tetragonal Li₂TiGeO₅ (P4/nmm), at the r²SCAN equilibrium geometry by r²SCAN with independent particles and G0W0's gap, at 589 nm => refractive index n 1.80, n_max − n_min 0.0771
geikielite (magnesium titanate) by r²SCAN+D3 (remark: of the electrons alone, at long wavelengths) => refractive index n 2.09, n_max − n_min 0.271 [measured: refractive index 2.19 (geikielite (hexagonal), mean index)]
Cr2O3 (R-3c), on the r2SCAN+D4 structure by HSE06 (remark: on the structure from r²SCAN+D4, of the electrons alone, at long wavelengths) => refractive index n 2.30, n_max − n_min 0.0443 [measured: refractive index 2.5 (at 589.3 nm, 293 K)]
LiI (Fm-3m) by RPBE (remark: of the electrons alone, at long wavelengths) => refractive index n 1.98, n_max − n_min 0.000 [measured: refractive index 1.955 (at 589 nm, 298 K)]
aluminum arsenide (AlAs) by PBE0 (remark: of the electrons alone, at long wavelengths) => refractive index n 2.83, n_max − n_min 0.000 [measured: refractive index 3.178 (zincblende, 298 K, at band-gap photon energy)]
double perovskite barium magnesium tungstate by LDA (remark: of the electrons alone, at long wavelengths) => refractive index n 2.15, n_max − n_min 0.000
spinel cadmium chromite by RPBE (remark: of the electrons alone, at long wavelengths) => refractive index n 2.45, n_max − n_min 0.000
rock salt silver bromide by revPBE (remark: of the electrons alone, at long wavelengths) => refractive index n 2.35, n_max − n_min 0.000 [measured: refractive index 2.25 (bromyrite, at 589 nm, cubic)]